O-doped 3C-SiC (F-43m, 7.6×10²⁰ cm⁻³, 1.56% of Si sites substituted), periodic impurities in the neutral charge state, lattice vectors from r2SCAN before doping, defect point group C$_{2v}$, SOC off
functional: r2SCAN
remark: not checked against measurements
mag. moment/dopant: 2 Bohr magnetons
O local moment: 0.13 Bohr magnetons
magnetic moment on the neighbours of O: 0.80 Bohr magnetons

Zn$_{2}$SnO$_{4}$ (P$_{4122}$) with 12.5% of the Zn sites occupied by Ta (3.1×10²¹ cm⁻³), r2SCAN cell dimensions of the dopant-free crystal, periodic neutral dopants on 6-coordinate sites with O ligands, local point group 1, spin-orbit effects excluded
functional: HSE06 on r2SCAN geometries
remark: not checked against measurements
mag. moment/dopant: 1 Bohr magnetons
Ta local moment: 0.70 Bohr magnetons
magnetic moment on the neighbours of Ta: 0.04 Bohr magnetons

α-Ga2O3 (R-3c) with Nb on 1.56% of the Ga sites (6.5×10²⁰ cm⁻³), periodic array of neutral dopants, at the undoped r2SCAN lattice, no spin-orbit coupling
functional: LAK on r2SCAN geometries
remark: not checked against measurements; dopant states pin the Fermi level, so the carrier count is an estimate
mag. moment/dopant: 1.93 Bohr magnetons
Nb local moment: 1.48 Bohr magnetons
magnetic moment on the neighbours of Nb: 0.06 Bohr magnetons

2H-WSe$_{2}$:Fe (P63/mmc, [Fe] = 6.7×10²⁰ cm⁻³, 4.17% of W sites), bulk layered crystal, neutral dopants (q = 0) in a periodic array, cell vectors fixed at the undoped r2SCAN+rVV10 lattice, site symmetry -6m2, no spin-orbit interaction
functional: LAK on r2SCAN+rVV10 geometries
remark: not checked against measurements; another form is close in energy, and other methods may prefer it
mag. moment/dopant: 2 Bohr magnetons
Fe local moment: 3.38 Bohr magnetons
magnetic moment on the neighbours of Fe: 0.48 Bohr magnetons